crystal & symmetry & method & average distance from the Co site to its first coordination shell [Å] \\
\hline
H8Co3P2O12 & P21/c & hybrid DFT (HSE06) & 2.103 \\
Sr$_2$Co$_2$CP$_2$ & No. 12 & DFT (r2SCAN) & 1.743 \\